Simulation summary

compound	case	method	remark	result
Ruddlesden-Popper Sr2SnO4	stress-free	LDA	not checked against measurements	energy relative to 1 perovskite SrSnO3 + 1 rock-salt SrO -92.9 meV per formula unit
amorphous InGaZnO4	O atom (bonded to 3 In; 3.25 Å from the defect) at an O vacancy (charge 0; the missing O was bonded to 3 In and 1 Ga; nearest metals Ga at 1.8 Å, In at 2.0 Å, In at 2.3 Å, In at 2.6 Å and Ga at 3.6 Å)	r2SCAN	such values missed their lab check; a learned potential made the glass; it may ionize in a larger cell	C_Q (e²qQ/h) of ¹⁷O 4.50 MHz; quadrupolar asymmetry parameter ηQ 0.59
bare tungsten(110)	reaction HfCp2Cl2 → Hf(C5H5)2Cl* + Cl* (HfCp2Cl2 = dichlorobis(cyclopentadienyl)hafnium), 10 Pa gas pressure, 1.13 nm² cell	transition-state theory on optB88-vdW//r²SCAN+rVV10	r2SCAN+rVV10 missed its lab check on sticking probabilities; an upper limit; no saddle was found	log10 of the fraction of impinging molecules that react at 250 °C 0.0
bare RuAl(110)	C atom (in C2H6Si; bonded to 3 H and Si; one of 2 alike) of reacted SiMe3Cl (split into C2H6Si (on Ru), CH3 (on Ru) and Cl (on Al and Ru)), coverage 1.00 per nm²	RPBE ΔSCF on r²SCAN+rVV10 geometries	not checked against measurements; other products may be lower	work-function-corrected C 1s BE shift (adsorbate-free surface Φ added) relative to C bonded to 3 H and Si in gas-phase TMSCl -1.99 eV
exchange reaction MoCl₅(g) + SiH(CH₃)₃(g) → MoHCl₄(g) + SiCl(CH₃)₃(g)	-	transition-state theory with Eckart tunneling on ωB97M-V//ωB97X-D3(BJ)	not checked against measurements	log10(k∞/cm³ molecule⁻¹ s⁻¹) at 100 °C -17.2; log10(k∞/cm³ molecule⁻¹ s⁻¹) at 200 °C -16.8; log10(k∞/cm³ molecule⁻¹ s⁻¹) at 300 °C -16.4; log10(k∞/cm³ molecule⁻¹ s⁻¹) at 400 °C -16.2
bcc Mo(110) / bcc W(110) junction	the lowest in energy of 3 small samples, listed from the bottom up, strained by up to 0.3%, close-packed rows parallel, with about 25% of the atoms exchanged at random between the two interfacial planes	LAK + Landauer transport	the same calculation in r2SCAN missed its lab check on sharp joins of pure metals; the mixing is imposed, and needn't be stable	area-normalized resistance 0.394 fΩ m²; mean probability of electron backscattering into the lower Mo for incidence from that side 42.0 %; 1 − T̄ for electrons incident from the upper W (T̄ = mean transmission probability) 8.67 %; ballistic Landauer conductance per unit area 0.6426 ×10¹⁵ S/m²
atomic Si adsorbed on Co/Si-terminated CoSi(100) precovered with 14.1 Si per nm²	slab area 1.56 × 10⁻¹⁴ cm² per cell	RPBE//rev-vdW-DF2	the same calculation in rev-vdW-DF2 missed its lab check on clean surfaces; an adsorbed state may be short-lived; the clean surface's cell may differ in width	change in adsorption energy relative to the clean surface (positive = weaker binding) 0.18 eV
SiCl₃F* ⟶ SiCl₃* + F* at the Si-terminated (011) facet of IrSi (lattice constants b < a < c)	-	r²SCAN+rVV10//rev-vdW-DF2	not checked against measurements	ΔEr (each adsorbed species calculated separately) -1.67 eV
otherwise H-covered Si(001)-2×1	reaction SnH4(g) → SnH3* + H* (dissociative adsorption) at neighbouring atoms of two dimers in one row (bare Si and bare Si), 2.36 nm² cell	RPBE//r²SCAN+rVV10	not checked against measurements	binding energy before reaction (negative if bound) 0.06 eV; product energy referenced to the separated reactants -2.32 eV
MgCu2-type Al₂La	-	r²SCAN + spin-orbit coupling	not checked against measurements	Fermi surface area (both spin channels included) 18.4 Å⁻²; Fermi velocity averaged over the Fermi surface 4.73 ×10⁵ m/s; N(EF) 0.613 states/(eV atom)
methyl-terminated amorphous SiO₂ with residual OH (2.8 Si-CH₃ and 1.4 OH per nm²), a model of SiOCH	HfCl4 adsorbed on a full inhibitor layer of bis(dimethylamino)dimethylsilane (bound by SiMe2(NMe2)2 + H* → SiC4H12N* + C2H7N; 0.7 per nm²), 10 Pa gas pressure, 1.45 nm² cell	transition-state theory on ωB97M-V//r²SCAN+rVV10	not checked against measurements; one patch of a glass that a learned potential made; the slab may have a lower form; with estimated vibrations	log10 of the fractional coverage of physisorbed or chemisorbed intact molecules in equilibrium with the gas at 250 °C, not counting reactions -8.3
CH₃-covered Si-terminated NiSi₂(111)	slab area 1.15 × 10⁻¹⁴ cm² per cell	RPBE//rev-vdW-DF2	not checked against measurements; the surface itself rearranges	coverage-averaged adsorption energy at 8.7/nm², per adsorbate, negative when stable -1.78 eV; coverage-averaged adsorption energy at 9.5/nm², per adsorbate, negative when stable -1.56 eV